- F⁻ production by DEA to gas-phase SiFClBr2 with SiClBr2 as the neutral fragment: CCSD(T)//ωB97X-D3(BJ) (remark: not checked against measurements) thermochemical threshold at 0 K 3.18 eV
- amorphous HfO2 surface with an OH density of 6.7 nm⁻², reaction O-H* + Ti(NMe2)4 → O-Ti(NMe2)3* + HNMe2 (Ti(NMe2)4 = tetrakis(dimethylamido)titanium), A = 1.19 nm², P = 10 Pa: transition-state theory on rev-vdW-DF2//r2SCAN+rVV10 (remark: this method missed its lab check on sticking probabilities; includes a rearrangement of the surface; one patch of a glass that a learned potential made; other bonds change too) activation energy for reaction out of the adsorbed state from the Arrhenius equation at 250 °C 0.03 eV, decadic logarithm of the rate coefficient in s⁻¹ for reaction out of the adsorbed state at 250 °C 12.2
- cobalt aluminide in Pm-3m, freestanding 1.87-nm-thick (111)-oriented thin film, 23 atomic layers thick, Al-terminated top and bottom, current in the [10-1] direction at 300 K: RPBE on rescaled PBEsol geometries (remark: not checked against measurements) width-normalized ballistic conductance 10.7 G₀/nm, area-normalized ballistic conductance 0.434 ×10¹⁵ S/m², area-normalized ballistic conductance relative to bulk 1.04, conductivity normalised by its bulk value at the same constant τ 0.800
- stepped silicon (001)-(2×1) surface, rebonded SB edge structure, all other surface sites capped by H, reaction GeH2(g) → GeH2* (addition to dangling bonds; the Ge atom bridges the two sites) at the two atoms of the upper terrace's last dimer (bare Si and bare Si), slab model with a 4.73 nm² lateral cell: rev-vdW-DF2//r2SCAN+rVV10 (remark: not checked against measurements) reaction energy with the separated reactants as the zero of energy, to the product -2.80 eV
- HCOOH on the hydroxylated (0001) face of alpha-phase Al2O3 bearing 15.3 bridging OH nm⁻², not dissociated, surface concentration 0.73E14 cm-2: r2SCAN+rVV10 (remark: not checked against measurements) adsorption energy (negative if bound) -1.03 eV
- MnP-type nickel monosilicide, vacancy-assisted diffusion of substitutional P on Si sites, path: the lowest for long-range travel: r2SCAN (remark: a rival form or path lies close; not checked against measurements) migration volume (positive if pressure raises the barrier) 5.3 Å³, strain derivative of the migration barrier for biaxial strain in the (001) plane (tensile positive) -80 meV/%, strain sensitivity of the diffusion (migration) barrier, ∂Em/∂ε, uniaxial stress along [100], tension positive -56 meV/%
- pristine CoSi2(111) terminated by a complete Si–Co–Si triple layer, C atom (bonded to H, 2 C and Hf; one of 5 alike) of intact adsorbed HfCp(NMe2)3, coverage = 0.91/nm2: r2SCAN on r2SCAN+rVV10 geometries Bader charge on C in the ground state -0.17 e, range of initial-state C 1s core-level shifts among like atoms (max − min) 0.10 eV
- dissociation of adsorbed Hf(NH)Br into adsorbed Hf(NH) and Br on the Hf/N-terminated HfN(100) surface: harmonic transition-state theory on rev-vdW-DF2 (remark: this method missed its lab check on barriers; the program warned about an electronic state) log10 of the forward rate coefficient in s⁻¹ at 200 °C 3.7, log10 of the forward rate coefficient in s⁻¹ at 300 °C 5.3, log10 of the forward rate coefficient in s⁻¹ at 400 °C 6.4, base-10 logarithm of the per-site reverse rate constant in s⁻¹ at 300 °C and unit coverages 11.6
- an isolated pair of neutral In and Re atoms, lowest electronic state found: scalar-relativistic r2SCAN HOMO level at 0.9 Å separation -5.31 eV, HOMO level at 1 Å separation -5.21 eV, HOMO level at 1.1 Å separation -5.06 eV, HOMO level at 1.2 Å separation -5.05 eV, HOMO level at 1.3 Å separation -4.61 eV, HOMO level at 1.4 Å separation -5.12 eV
- amorphous SiO2 surface with an OH density of 4.1 nm⁻², reaction O-[C3H9Si]* + Hf(MeCp)2Me2 → O-Hf(MeCp)2Me* + [C3H9Si]Me (Hf(MeCp)2Me2 = dimethylbis(methylcyclopentadienyl)hafnium) at a full inhibitor layer of (dimethylamino)trimethylsilane (bound by SiMe3(NMe2) + H* → SiC3H9* + C2H7N; 2.8 per nm²), A = 1.45 nm², P = 10 Pa: transition-state theory on optB88-vdW//r2SCAN+rVV10 (remark: not checked against measurements; a higher saddle may lie on the way; one patch of a glass that a learned potential made; the slab has a lower form; with estimated vibrations) decadic logarithm of the rate coefficient in s⁻¹ for reaction out of the adsorbed state at 250 °C -17.6
- GeH4/W(110), clean surface, coverage 0.88 per nm², reacted: split into GeH (on W) and 3 × H (on W), 3 Ge-H bonds opened: vdW-DF2 (remark: the same calculation in r2SCAN+rVV10 missed its lab check) reaction energy for chemisorption from the gas, with reaction at the surface (negative = exothermic) -3.14 eV
- gas-phase release of a singly charged hydrogen cation from SiH2(NiPr2)⁺ to form SiH(NiPr2): ωB97M-V//ωB97X-D3(BJ) (remark: not checked against measurements) dissociation energy D_0 9.57 eV
- free-standing Hf0.5Zr0.5O2 slab (parent phase: monoclinic P21/c, orientation: (-101), cation layers: 8), ordering: alternating Hf/Zr planes, in-plane lattice: relaxed, areas: as cut, adsorbates: none: r2SCAN+rVV10 (remark: not checked against measurements) mean metal–ligand bond distance ⟨d⟩ in metal layer 1 numbered from the surface and averaged over the two faces 2.037 angstrom, mean metal–ligand bond distance ⟨d⟩ in metal layer 2 numbered from the surface and averaged over the two faces 2.134 angstrom, mean metal–ligand bond distance ⟨d⟩ in metal layer 3 numbered from the surface and averaged over the two faces 2.156 angstrom, mean metal–ligand bond distance ⟨d⟩ in metal layer 4 numbered from the surface and averaged over the two faces 2.136 angstrom
- amorphous Si3N4, surface groups: 4.3 NH2/nm² + 4.3 NH/nm², MoO2Cl2 adsorbed on a full inhibitor layer of dichlorodimethylsilane (bound by SiMe2Cl2 + H* → SiC2H6Cl* + HCl; 2.6 per nm²), less one molecule per cell,, 1.16 nm² of surface per supercell: transition-state theory on optB88-vdW//r2SCAN+rVV10 (remark: not checked against measurements; one patch of a glass that a learned potential made; the slab has a lower form; with estimated vibrations) Arrhenius activation energy for molecular desorption (400 °C) 1.12 eV, decadic logarithm of the molecular desorption rate constant in s⁻¹ at 250 °C 6.5, decadic logarithm of the molecular desorption rate constant in s⁻¹ at 400 °C 8.9, decadic logarithm of the molecular desorption rate constant in s⁻¹ at 550 °C 10.4
- substitutional I on the N site (I_N) in freestanding monolayer h-BN: rev-vdW-DF2 (remark: such values missed their lab check) (+2/+1) double donor level above the valence band -1.22 eV, (+2/+1) charge transition level relative to the vacuum level -7.20 eV, (+1/0) donor level above the valence band -0.41 eV, (+1/0) charge transition level relative to the vacuum level -6.38 eV, (0/-1) acceptor level above the valence band 4.30 eV, (0/-1) charge transition level relative to the vacuum level -1.67 eV
- amorphous indium gallium zinc oxide with an atomic ratio of In:Ga:Zn = 4:2:3, 16 Ga atoms, defect-free, melt-quenched sample 4: HSE06 on r2SCAN geometries (remark: such values missed their lab check; a learned potential made the glass) absolute gallium-71 quadrupolar coupling C_Q averaged over all gallium atoms 18.3 MHz, mean absolute value of C_Q (eQV_zz/h) for ⁷¹Ga in the 11 GaO4 units 20.7 MHz, mean absolute value of C_Q (eQV_zz/h) for ⁷¹Ga in the 5 GaO5 units 13.1 MHz
- romarchite (tin monoxide), W interstitial, under the most favourable growth conditions for the dopant, Δμ_W = -0.73 eV relative to the elemental phase: r2SCAN+rVV10 with HSE06 band edges (remark: an unsure finite-size correction; a lower state may be missing; not checked against measurements) formation energy in the +2 charge state with the Fermi level at the valence band maximum 5.57 eV, formation energy in the +1 charge state with the Fermi level at the valence band maximum 4.72 eV, formation energy in the 0 charge state with the Fermi level at the valence band maximum 4.94 eV, formation energy in the -1 charge state with the Fermi level at the valence band maximum 5.92 eV, defect formation energy at mid-gap 4.86 eV
- reaction Mo(N(CH3)2)N* + H* → MoN* + HN(CH3)2* on Mo/N-terminated β-Mo2N(001): optB88-vdW//rev-vdW-DF2 (remark: this method puts whole depositions too far uphill) reaction energy E_rxn, non-interacting separate adsorbates 0.75 eV
- isolated neutral N–Sb atom pair, lowest-lying state found, classical elastic scattering, repulsive part of the interaction, N initially at rest, vs. Sb lab kinetic energy: scalar-relativistic r2SCAN (remark: not checked against measurements) nuclear stopping cross-section Sn(E) at E = 969 eV 546 eV Å², nuclear stopping cross-section Sn(E) at E = 2908 eV 938 eV Å², nuclear stopping cross-section Sn(E) at E = 9693 eV 1520 eV Å², nuclear stopping cross-section Sn(E) at E = 29078 eV 2010 eV Å²
- amorphous InGaZnO4 of low density (5.24 g/cm³), O atom (bonded to 2 Ga and 1 Zn; to 2 Ga and 2 Zn without the defect; 2.65 Å from the defect) at an O vacancy holding one H (charge +1; as H on metal; the missing O was bonded to 2 Ga and 1 Zn; nearest metals Ga at 1.7 Å, Ga at 1.8 Å, Zn at 3.4 Å, Ga at 3.9 Å and In at 3.9 Å): HSE06 on r2SCAN geometries (remark: such values missed their lab check; a learned potential made the glass) ¹⁷O quadrupole coupling constant (C_Q) -4.26 MHz
- Ta at the coincidence interface of Ru(0001) with Ti(0001), one solute atom per 1.01 nm², matched at 16:13 surface cells, rotated by 13.9°, Ti strained by 2.2% and 2.2%: r2SCAN (remark: this method missed its lab check; an idealized interface, with no sites tried inside the Ti; the conductor would break within itself first) Rice-Wang change in work of separation per solute atom, solute on the Ru fracture surface (negative if embrittling) -0.32 eV, change in work of separation per area for cleavage that leaves the solute on ruthenium -0.05 J/m²
- the reaction CH4* → CH3* + H* on Si-terminated IrSi(011) (axes b < a < c): rev-vdW-DF2 (remark: not checked against measurements) reaction energy E_rxn, non-interacting separate adsorbates -0.45 eV
- Al0.67Sc0.33N (wurtzite), La content 2.08% of cation sites, zero pressure, one Al31Sc16LaN48 SQS, single-domain state: r2SCAN+rVV10 (remark: not checked against measurements) stiffness matrix element C11 298 GPa, stiffness matrix element C12 147 GPa, stiffness matrix element C13 132 GPa, stiffness matrix element C33 211 GPa, stiffness matrix element C44 97 GPa
- alpha-antimony telluride, W substitutional on Sb, atoms exchanged with reservoirs of the pure elements: rev-vdW-DF2 with HSE06 band edges (remark: an unsure finite-size correction; not checked against measurements) defect formation energy at mid-gap 1.90 eV, q minimizing the formation energy E_f(q) at EF = Eg/2 above the VBM 0.00 e